| Crystal | Symmetry | Method | Remark | Result |
|---|---|---|---|---|
| α-Ta2C | P-3m1, no. 164 | LDA | - | lowest optical phonon at the zone centre (negative if imaginary) 131.7 cm⁻¹ |
| Au2Na4CSe | Amm2, no. 38 | GGA-PBEsol | doubtful | density of states within about 0.2 eV of the Fermi level 0.048 states/eV per atom |
| InGaAlP3 | P3m1 | GGA-PBEsol | - | lowest optical phonon at the zone centre (negative if imaginary) 57.21 cm⁻¹ |
| CdZnTe2 | P-4m2, no. 115 | r²SCAN | - | lattice constant a 4.460 Å; lattice constant c 6.389 Å; density 5.657 g/cm³; mean distance to the nearest neighbour 2.707 Å; shortest distance from Cd to its first shell of neighbours 2.821 Å; longest distance from Cd to its first shell of neighbours 2.821 Å |